Within r2SCAN+rVV10, Mo_6 cluster on TiN(111) with F at 100% of the next-layer N sites (lowest-energy isomer identified, without surface reaction) (remark: this method missed its lab check; a larger cell may hold a lower, longer shape; rests on an intact structure that is metastable against reacting with the surface; an idealized termination) is found to have a fragmentation energy into adsorbed clusters of 4 and 2 atoms of 5.19 eV.

Within r2SCAN+rVV10, a 6-atom Cu cluster on Ru(0001), with a full layer of H in fcc hollows (lowest-energy isomer identified, without surface reaction) (remark: this method missed its lab check; rests on an intact structure that is metastable against reacting with the surface) is found to have a fragmentation energy into adsorbed clusters of 4 and 2 atoms of 0.96 eV.

Within DFT-PBEsol, the α-MoO3(010)-supported W_6 cluster (bare support) (lowest-energy isomer identified, without surface reaction) (remark: the same calculation in r2SCAN+rVV10 missed its lab check; an atom lies within the surface; a larger cell may hold a lower, longer shape; rests on an intact structure that is metastable against reacting with the surface) is found to have a fragmentation energy into adsorbed clusters of 4 and 2 atoms of -2.45 eV.